* Si(110):F (1 F per top Si), etch step (*Si)(*SiF)SiF2 + F(g) → (*Si)SiF3 + *SiF• (F• breaking the Si-Si chain bond; once the site has reacted with 1 F2), 1.25 nm² supercell: HSE06-D3(BJ)//r²SCAN+rVV10 (remark: its k-points omit Γ, so the gap may be too wide) calculated thin-slab bandgap (before the etch step, surface states included) 2.45 eV, highest occupied level of the slab relative to the vacuum level before reaction -7.44 eV, lowest unoccupied orbital energy of the initial slab on the absolute vacuum scale -4.99 eV, calculated gap between the highest occupied and lowest unoccupied levels of the thin slab, surface states included, after the step and loss of any gaseous product 1.32 eV, vacuum-aligned highest occupied level of the product slab, free of gaseous products -6.38 eV, E_LUMO of the reacted slab (E_vac = 0, any gas product removed) -5.06 eV
* W2C (P-31m), vacancy-mediated migration of magnesium, W sublattice, paired with V_W, rich limits at the elemental references or the onset of spontaneous vacancy formation, other compounds not considered: r²SCAN (remark: this method missed its lab check; diffusion in real samples may be far faster) Q with thermal equilibrium vacancies (W-rich limit) 4.54 eV, Q with thermal equilibrium vacancies (C-rich limit) 4.49 eV
* HfO2:Ce (Pca2₁, Ce on 12.5% of cation sites), in-plane lattice fixed to the polar phase's (001) plane at -2% biaxial strain, most stable orientation of this phase, one Hf28Ce4O64 special quasirandom structure: HSE06 on r²SCAN+rVV10 geometries (remark: not checked against measurements) highest occupied level relative to that of the polar Pca2_1 film, aligned at the anions -0.05 eV, ΔE_CBM vs polar Pca21 film (anion alignment) -0.15 eV
* amorphous In-Ga-Zn oxide (In:Ga:Zn = 2:1:2), Zn atom (with a share of the trapped electrons; neighbours O at 2.05, 2.07 and 2.13 Å; nearest metal Ga at 2.46 Å; 1.16 Å from the defect) at an O vacancy (charge 0; the missing O was bonded to 1 Ga and 3 Zn; nearest metals Zn at 1.2 Å, Ga at 1.9 Å, Zn at 2.3 Å, Zn at 2.6 Å and Zn at 3.6 Å): LAK on r²SCAN geometries (remark: such values missed their lab check; a learned potential made the glass) ⁶⁷Zn NQCC (C_Q) 31.9 MHz, EFG asymmetry parameter η 0.34
* alpha-quartz SiO2 (P3_221), complex of copper in an interstitial position and a germanium atom occupying a silicon lattice site, charge 0, spin 1/2, about C1 symmetry, nucleus: O with 1 Si at 1.60 Å and 1 Ge at 1.76 Å, 3.75 Å from the atom with the most spin: DD-PBE0 on HSE06 geometries (remark: this charge is never the stable one) isotropic hyperfine interaction with the oxygen-17 nucleus -17.9 MHz, anisotropic ¹⁷O hyperfine coupling constant b (A∥ = a + 2b) -3.65 MHz, quadrupolar coupling constant χ of oxygen-17 -6.41 MHz, spin density integrated over the atom's Voronoi cell 0.019 electrons
* N vacancy close to the Si3N4/Al0.25Ga0.75N interface for the two polar orientations of Al0.25Ga0.75N, 5.0 Å into the a-Si3N4 layer from interface 1 with the (0001) metal face of Al0.25Ga0.75N, bonded to 3 Si: r²SCAN (remark: one site in one model; includes a wider rearrangement of the stack; the carrier is trapped on other atoms nearby; its rebonding leaves an atom further out short of a bond; the same calculation in HSE06 missed its lab check) effective correlation energy U_eff at charge state +2 -0.35 eV
* reaction Ir(acac)(CO)* → Ir(acac)* + CO* on Si-terminated IrSi(011) (axes b < a < c), acac: acetylacetonate: RPBE//rev-vdW-DF2 energy barrier for the surface reaction from the adsorbed initial state 1.67 eV
* zinc-blende SiGe, mercury atom occupying a silicon lattice site, an ordered alloy, charge 0, spin 1, about C3v symmetry, nucleus: Hg with 4 Ge at 2.49 to 2.59 Å, part of the defect, 2.59 Å from the atom with the most spin: r²SCAN on HSE06 geometries (remark: the ground state is unsure) spin density integrated over the atom's Voronoi cell 0.205 electrons
* WC (P-6m2), vacancy-mediated migration of germanium, W sublattice, paired with V_W, rich limits at the elemental references or the onset of spontaneous vacancy formation, other compounds not considered: RPBE on r²SCAN geometries (remark: the same calculation in r2SCAN missed its lab check; diffusion in real samples may be far faster) Q with thermal equilibrium vacancies (W-rich limit) 8.68 eV, Q with thermal equilibrium vacancies (C-rich limit) 8.27 eV
* bare Ge(100), with buckled dimers (p(2×2)), surface Ge atom (bonded to 3 Ge, and to In of the adsorbate; 0.2 Å below the adsorbate-free surface's top heavy atom; one of 2 alike) beside the adsorbed product of the step InMe3 → InMe2* + Me*, coverage 0.78 per nm²: r²SCAN+rVV10 (remark: the product may have lower forms) shortest Ge–Ge bond length 2.47 Å, length of the longest germanium–germanium bond 2.51 Å, germanium–indium bond distance to the adsorbate 2.74 Å
* monoclinic Ga2O3, complex of a carbon atom occupying an oxygen lattice site and a carbon atom occupying an oxygen lattice site, charge +1, spin 1/2, on the O site with 3 Ga at a mean 1.91 Å and the O site with 3 Ga at a mean 1.91 Å, about Ci symmetry, nucleus: O with 4 Ga at 1.90 to 2.11 Å, 3.18 Å from the atom with the most spin, mean of 2 alike: r²SCAN on HSE06 geometries quadrupolar coupling constant χ of oxygen-17 -2.54 MHz, spin density integrated over the atom's Voronoi cell 0.016 electrons
* amorphous phase of In-Ga-Zn-O with 1:2:1 cation stoichiometry, O atom (of those within 4 Å) whose 1s level changes most at an O vacancy holding one H (charge -1; with two electrons trapped on metals): HSE06 on r²SCAN geometries (remark: such values missed their lab check; a learned potential made the glass; some sites may ionize in a larger cell; some sites aren't minima in HSE06; some sites include a lasting rearrangement of the glass; most sites are probably less stable than at charge +1) mean absolute nuclear quadrupole coupling constant C_Q of oxygen-17 across 28 sites 4.42 MHz, 28-site minimum of the magnitude of C_Q = eQV_zz/h for O-17 1.23 MHz, ¹⁷O C_Q magnitude (max of 28 sites) 6.14 MHz, SD (1σ) of abs(C_Q) for ¹⁷O over 28 sites 1.22 MHz, mean absolute nuclear quadrupole coupling constant C_Q of oxygen-17 across the 5 sites bonded to 2 gallium and 1 zinc neighbours 5.04 MHz, mean absolute nuclear quadrupole coupling constant C_Q of oxygen-17 across the 5 sites bonded to 1 indium and 2 gallium neighbours 5.40 MHz
* m-ZrO2, sulfur atom occupying an oxygen lattice site, charge +3, spin 1/2, on the O site with 3 Zr at a mean 2.09 Å, about C1 symmetry, nucleus: Zr with 6 O at 2.03 to 2.30 Å and 1 S at 2.98 Å, 2.98 Å from the atom with the most spin: PBEsol on HSE06 geometries (remark: this charge is never the stable one; the isotropic part is numerically unsure by about 3 MHz; the isotropic part lacks core polarization) isotropic component of the ⁹¹Zr hyperfine tensor -1.62 MHz
* a free-standing (011) film of 8 cation layers cut from polar orthorhombic (Pca21) HfO2, polar axis c, with 1 × (3 O replaced by 2 N) on each face per 37 Å² cell: r²SCAN on r²SCAN+rVV10 geometries (remark: not checked against measurements) vacuum level offset ΔE_vac (positive polar face minus negative polar face) -0.70 eV
* the reaction Ru(acac)2(CO)2(g) + AlH(CH3)2(g) → RuAl(s) + 2 CHCCCH(g) + 6 CO(g) + 17/2 H2(g), acac: acetylacetonate: CCSD(T) with measured sublimation enthalpies and rev-vdW-DF2's formation energy of the solid enthalpy change of the reaction at 298 K 12.64 eV
* Ga replacing Hf near the interface of an amorphous HfO2 layer on amorphous InGaZn4O7, 6-coordinated site (all O) in amorphous HfO2, 1.2 Å away from interface 2: r²SCAN (remark: one site in one model; shallow levels aren't counted) energetically favored charge state with the Fermi level at the top of the valence band of amorphous InGaZn4O7 0.00 e, stable charge state at the CBM of amorphous InGaZn4O7 -1 e
* Co(CO)3(NO)* ⟶ Co(CO)2(NO)* + CO* on Co/Si-terminated CoSi(100) with a prior CO areal density of 3.4 per nm², 1.17 nm² surface supercell: rev-vdW-DF2 (remark: this method missed its lab check on clean surfaces' barriers; an adsorbed state may be short-lived; it may split as it lands; no saddle, as the path falls straight to the products; further bonds break past the saddle) proposed-path barrier height above the adsorbed initial state 0.09 eV
* reaction MoO2(acac)2* → MoO2(CH3C(O)CHC(CH2)O)(acac)* + H* on Mo(321) precovered with 5.4 Al per nm², 1.67 nm² cell, acac: acetylacetonate: optB88-vdW//rev-vdW-DF2 (remark: the same calculation in rev-vdW-DF2 missed its lab check on clean surfaces' barriers) energy barrier for the surface reaction from the adsorbed initial state 0.19 eV, ETS − E(gas-phase reactant) -5.96 eV
* bare Au(111), adsorbed product of the step MoO2Cl2 → MoO2Cl* + Cl*, coverage 0.86 per nm²: r²SCAN on r²SCAN+rVV10 geometries (remark: the real surface's full reconstruction is left out; the product may have lower forms) WF after adsorption 5.73 eV
* the reaction SiHCl3* → SiHCl2* + Cl* on Si-terminated NbSi2(10-12) precovered with 13.7 Si per nm², 1.53 nm² cell: r²SCAN+rVV10//rev-vdW-DF2 (remark: not checked against measurements; the surface itself rearranges; the layer has a lower arrangement that the search missed) energy change of the surface reaction, each species adsorbed on its own -1.20 eV
* CH2 adsorbed on Si-terminated PtSi(011) (axes b < a < c) precovered with 15.8 Si per nm², 1.58 nm² cell: RPBE//rev-vdW-DF2 (remark: the same calculation in rev-vdW-DF2 missed its lab check on clean surfaces; an adsorbed state may be short-lived; the search may have missed a lower arrangement of the layer) change in adsorption energy relative to the clean surface (positive = weaker binding) -0.56 eV
* a Si vacancy near the interface of SiO2 on Si(111), 7.8 Å into the Si from interface 2, at a site bonded to 4 Si: HSE06 (remark: one site in one model; a nearby site is lower; a lower state of another sort isn't counted; this method missed its lab check) optical (vertical) transition level ε_opt(0→-1) above the valence band edge of Si 1.00 eV, reorganisation energy released in charge state -1 after vertical charge transition from 0 0.20 eV, optical (vertical) transition level ε_opt(-1→0) above the valence band edge of Si 0.63 eV, reorganisation energy released in charge state 0 after vertical charge transition from -1 0.17 eV, offset ΔQ of the potential energy minima in the configuration coordinate diagram, 0/-1 2.6 amu^½ Å
* Cu_Ga-H complex near the a-SiO2/a-InGaZnO4 interface, 2.8 Å from interface 1 on the amorphous InGaZnO4 side: TASK (remark: one site in one model; shallow levels aren't counted) energetically favored charge state with the Fermi level at the top of the valence band of amorphous InGaZnO4 1 e, stable charge state at the CBM of amorphous InGaZnO4 -1 e
* zinc-blende InP (F-43m), N on P's site next to interstitial H, charge 0, spin 1/2, about C3v symmetry, nucleus: P with 4 In at 2.55 to 2.56 Å, 6.34 Å from the atom with the most spin, mean of 3 alike: r²SCAN on HSE06 geometries spin density integrated over the atom's Voronoi cell 0.018 electrons